Computed values

Crystal  Case  Functional  Remark  Result
bare molybdenum(110)  reaction MoCl5 → MoCl5* (between the inhibitors) at a full inhibitor layer of hexanethiol (bound by HexSH → C6H13S* + ½ H2; 5.9 per nm²), less one molecule per cell,, at a gas pressure of 10 Pa, in a 1.54 nm² simulation cell  transition-state theory on optB88-vdW//r2SCAN+rVV10  not checked against measurements; from a constrained structure, not a true saddle; the inhibitors move aside, over an unknown barrier; the reference layer relaxed to a lower form; the top may be a constrained point on the way into the layer; with estimated vibrations  log10 of the reaction probability per impingement at T = 400 °C 0.0
clean TiN(100)  reaction [C4H10N]* + Mo(CO)6 → [C4H10N]Mo(CO)5* + CO at a full inhibitor layer of butylamine (bound by BuNH2 → C4H10N* + ½ H2; 5.6 per nm²), at a gas pressure of 10 Pa, in a 1.78 nm² simulation cell  transition-state theory on optB88-vdW//r2SCAN+rVV10  not checked against measurements; from a constrained structure, not a true saddle; with estimated vibrations  log10 of the reaction probability per impingement at T = 250 °C -40.8
non-crystalline HfO2 with 6.7 surface OH groups per square nanometer  reaction OH* + OctPO3H2 → C8H18O3P* + H2O (with further changes of bonds; OctPO3H2 = octylphosphonic acid), at a gas pressure of 10 Pa, in a 2.39 nm² simulation cell  transition-state theory on ωB97M-V//r2SCAN+rVV10  r2SCAN+rVV10 missed its lab check on sticking probabilities; a lower path may exist; no saddle was found; one patch of a glass that a learned potential made; with estimated vibrations  log10 of the reaction probability per impingement at T = 250 °C 0.0